DFT results

We ran r2SCAN+rVV10 on Bi_2/β-Si3N4(0001) (bare surface) (lowest-energy structure lying parallel to the surface) (remark: the surface is metastable, as it has a lower form) and found that its smallest Bi-Bi separation within the cluster is 3.14 Å, its distance to the nearest surface N atom is 2.22 Å, its Q_Bader of the cluster is 0.93 e, its net spin magnetization of the cluster by Hirshfeld partitioning is 0.0 μB and its adhesion energy relative to the free cluster frozen in its supported geometry (positive = bound) is 5.13 eV.